Calculated properties

Calculations on the (010) face of TaV₂W₃ (Cmmm, no. 65) (d_slab = 4.4 Å) with DFT (LDA) yield a density of states within about 0.2 eV of the Fermi energy of 1.256 states/eV per atom. With DFT-PBE, we obtain for the (001) surface of HfZr2N3 (Immm) (19.4 Å film) a density of states within about 0.2 eV of the Fermi energy of 0.417 states/eV per atom. With DFT-PBEsol, we obtain for the (10-10) surface of TaW2 (P-3m1) (3.9 Å film) a density of states within about 0.2 eV of the Fermi energy of 1.212 states/eV per atom. Calculations on the (001) surface of IrPt4 (I4/m) (7.9 Å film) with DFT-PBE yield a density of states within about 0.2 eV of the Fermi energy of 1.575 states/eV per atom. Calculations on the (010) face of Fe₂Co (Fmmm, no. 69) (d_slab = 9.9 Å) with DFT-r2SCAN yield a density of states within about 0.2 eV of the Fermi energy of 0.516 states/eV per atom, a spin polarization near the Fermi level of -54.11 % and a maximum local spin moment of 2.950 μB. With r2SCAN+D3(BJ)-ATM, we obtain for CuZnO₂ (Pmma, no. 51) a density of states within about 0.2 eV of the Fermi energy of 0.368 states/eV per atom. Calculations on the (111) face of W (Im3̄m, no. 229) (d_slab = 4.6 Å) with DFT-r2SCAN (remark: doubtful) yield a density of states within about 0.2 eV of the Fermi energy of 0.530 states/eV per atom. Calculations on the (100) surface of GaAl (Aem2) (18.3 Å film) with DFT (LDA) (remark: doubtful) yield a density of states within about 0.2 eV of the Fermi energy of 0.202 states/eV per atom. Calculations on CoNiGe₂ (Pmc2₁, no. 26) with DFT-PBE yield a density of states within about 0.2 eV of the Fermi energy of 0.364 states/eV per atom. Calculations on the (101̄1) face of hcp Rh (d_slab = 10.4 Å) with DFT-PBE yield a density of states within about 0.2 eV of the Fermi energy of 1.823 states/eV per atom. Calculations on TiWN₂ (P6̄m2, no. 187) with DFT-PBE yield a density of states within about 0.2 eV of the Fermi energy of 0.215 states/eV per atom and an average vF of 2.443 10⁵ m/s. Calculations on a (101̄0)-cut slab of Ru (thickness ≈ 12 Å, Fe substituted for the outermost Ru) with DFT-PBEsol yield a density of states within about 0.2 eV of the Fermi energy of 1.119 states/eV per atom, a spin polarization near the Fermi level of -14.52 % and a maximum local spin moment of 2.500 μB.